Simulation summary

With HSE06, we obtain for the point defect Pd(Al) in α-Al2O3 (charge 0, spin 1/2, about C1 symmetry, nucleus: Al with 6 O at 1.85 to 1.98 Å, 2.81 Å from the atom with the most spin) (remark: the isotropic part lacks core polarization) a ²⁷Al principal hyperfine constant Aii (smallest in magnitude) of -3.80 MHz, a principal ²⁷Al hyperfine coupling of second-largest magnitude of -5.44 MHz and a ²⁷Al principal hyperfine constant Aii (largest in magnitude) of -5.84 MHz. Calculations on the point defect Pt(Al) in wurtzite AlN (space group P6_3mc) (charge +1, spin 1, about C3v symmetry, nucleus: Al with 4 N at 1.88 to 1.90 Å, 5.39 Å from the atom with the most spin, mean of 3 alike) with HSE06 (remark: the isotropic part lacks core polarization) yield a ²⁷Al principal hyperfine constant Aii (smallest in magnitude) of 0.00 MHz, a principal ²⁷Al hyperfine coupling of second-largest magnitude of -0.49 MHz and a ²⁷Al principal hyperfine constant Aii (largest in magnitude) of -0.55 MHz.